Simulation summary

1. sodium peroxide (0001)/InGaN2(100) [wurtzite (11-20)] interface: r2SCAN+rVV10 work of separation 1.17 J/m², shortest distance across 1.93 Å, interface dipole -3.57 eV
2. strontium fluoride (111)/hexagonal cobalt(0001) interface: r2SCAN+rVV10 (remark: this method missed its lab check) electronic permittivity of the film along the normal 2.18
3. O interstitial at the NiGe(010)/Ge(001) interface, 1.55×10¹⁴ cm⁻²: DFT-HSE06 (remark: another sort of site lies lower; an idealized interface; the same calculation in r2SCAN failed its lab check) segregation energy (from the interior of Ge) -0.40 eV, segregation energy (from the interior of NiGe) -1.91 eV, partition energy (inside NiGe less inside Ge) 1.51 eV
4. RuB2 on AlN(000-1): r2SCAN with HSE06 band edges (remark: this method failed its lab check) electron barrier 1.85 eV, hole barrier 3.75 eV
5. P4/mmm Sr2Nb5O9(001) on Pnma PbCl2(100): r2SCAN+rVV10 shortest distance across 2.80 Å, interface dipole -2.19 eV
6. Fm-3m HoS(100) on P21/c LaTaO4(100): r2SCAN+rVV10 shortest distance across 2.19 Å, interface dipole 0.29 eV
7. niobium(100) contact to molybdenum disulfide monolayer: r2SCAN+rVV10 (remark: the sheet didn't stay whole) unrelaxed work of separation 3.126 J/m², spacing 2.048 Å, work function of the contact 3.652 eV, change of vacuum level on adding the sheet 1.293 eV
8. platinum diphosphide (100) on a Ba2ZnN2(001) substrate: r2SCAN+rVV10 with HSE06 band edges valence offset (film less substrate) 0.00 eV, conduction offset (film less substrate) 0.58 eV
9. cuprous oxide (110) on a zinc orthostannate (010) [spinel (110)] substrate: r2SCAN+rVV10 with HSE06 band edges valence offset (film less substrate) 1.14 eV, conduction offset (film less substrate) 0.27 eV
10. ruthenium dioxide (110)/boron arsenide (100) contact: r2SCAN+rVV10 with HSE06 band edges (remark: this method failed a lab check: a barrier's change between two metals on one substrate) electron barrier 1.57 eV, hole barrier 0.19 eV
11. NiSi2 on Si(111), with segregated La: DFT-r2SCAN interface energy 0.52 J/m²
12. I4/mcm CuAl2(110) on Fm-3m LiI(100): r2SCAN+rVV10 shortest distance across 2.81 Å, interface dipole 0.55 eV
13. tungsten(110) on a Ta-terminated tantalum nitride (0001) (ε-TaN type) substrate: r2SCAN+rVV10 work of separation 6.27 J/m², work of adhesion (at most twice the metal's surface energy) 6.27 J/m², contact angle 53 degrees, spacing 2.26 Å
14. I-42d CuAlS2(110) on F-43m BeSe(110): r2SCAN+rVV10 with dielectric-dependent hybrid r2SCAN band edges valence offset (film less substrate) 0.29 eV
15. amorphous B0.9Ca0.1O1.45 on GaSb: dielectric-dependent PBE0 (remark: a learned potential made the glass; this method failed its lab check) calculated insulator gap 9.472 eV
16. amorphous Mg0.8Si0.2O1.2 on Si: dielectric-dependent PBE0 (remark: a learned potential made the glass; this method failed its lab check) calculated insulator gap 6.613 eV
17. titanium carbide (100)/silver indium sulfide (101) interface: r2SCAN+rVV10 shortest distance across 2.18 Å, interface dipole -0.78 eV
18. BaCu2O2(100) on a MgPSe3(0001) substrate: r2SCAN+rVV10 with HSE06 band edges valence offset (film less substrate) 1.23 eV, conduction offset (film less substrate) 0.82 eV
19. magnesium boron nitride (10-10) on a cubic zirconia(110) substrate: r2SCAN+rVV10 with HSE06 band edges valence offset (film less substrate) 1.51 eV, conduction offset (film less substrate) -0.91 eV
20. P4/mmm SrNb4O6(001) on Fm-3m BaO(100): r2SCAN+rVV10 (remark: this method failed a lab check: work of separation) work of separation 1.26 J/m²
21. film of Hf2Ni on germanium(001): r2SCAN with HSE06 band edges (remark: this method failed its lab check) electron barrier 0.40 eV, hole barrier 0.25 eV
22. Li2AgSb(110) on a zinc selenide (110) substrate: r2SCAN+rVV10 with HSE06 band edges valence offset (film less substrate) 1.96 eV, conduction offset (film less substrate) 0.28 eV
23. SrZr0.25Ti0.75O3/calcium titanate heterojunction, (001) orientation, at the in-plane lattice constant of NdGaO3: a dielectric-dependent hybrid with spin–orbit coupling (remark: this method failed a lab check: barrier for electrons) electron barrier from the first layer into the second 0.186 eV
24. SiGe (Ge content 6.25%)/SiGe (Ge content 25%) heterojunction, (001) orientation, at the in-plane lattice constant of Si0.9375Ge0.0625: HSE06 with spin–orbit coupling electron barrier from the first layer into the second 0.068 eV, hole barrier from the first layer into the second -0.198 eV, calculated first layer's gap 1.094 eV, calculated second layer's gap 0.964 eV